Calculated properties

| formula | symmetry | functional | compression modulus [GPa] |
|---|---|---|---|
| ordered SnSe0.25S0.75 | No. 6 | r²SCAN+rVV10 | 32 |